Simulation summary

a C vacancy near the interface of Al2O3 on 4H-SiC(0001) (5.9 Å into the 4H-SiC from interface 2, the C face, (000-1), of 4H-SiC against Al2O3, at a site bonded to 4 Si) was studied in DFT-HSE06 (remark: one site in one model; this method missed its lab check), where its vertical level above valence band of 4H-SiC (charge +2 to +1) equals 2.11 eV, its relaxation energy after the vertical transition (charge +2 to +1) equals 0.53 eV, its vertical level above valence band of 4H-SiC (charge +1 to +2) equals 0.92 eV, its relaxation energy after the vertical transition (charge +1 to +2) equals 0.65 eV and its mass-weighted displacement ΔQ between the charge states (+2/+1) equals 2.1 amu^½ Å.
Within DFT-HSE06, V_C near the polar-face nitrided SiO2–4H-SiC interface (3.8 Å into the 4H-SiC from interface 1, the Si face, (0001), of 4H-SiC against nitrided SiO2, at a site bonded to 4 Si) (remark: one site in one model; this method missed its lab check) is found to have a vertical level above valence band of 4H-SiC (charge +2 to +1) of 1.88 eV, a relaxation energy after the vertical transition (charge +2 to +1) of 0.43 eV, a vertical level above valence band of 4H-SiC (charge +1 to +2) of 0.87 eV, a relaxation energy after the vertical transition (charge +1 to +2) of 0.58 eV and a mass-weighted displacement ΔQ between the charge states (+2/+1) of 1.9 amu^½ Å.